DFT-r2SCAN run on K3Yb(SO4)3 (Cc) finished: formation energy = -2.12 eV/atom
r2SCAN+rVV10 run on C4H6B12Cs2I12N2 (C2/m) finished: formation energy = -0.35 eV/atom
DFT-r2SCAN run on MnVTiN (I4mm) finished: formation energy = -0.99 eV/atom
DFT-r2SCAN run on Sn3Rh4Sr2As (P-4m2) finished: formation energy = -0.69 eV/atom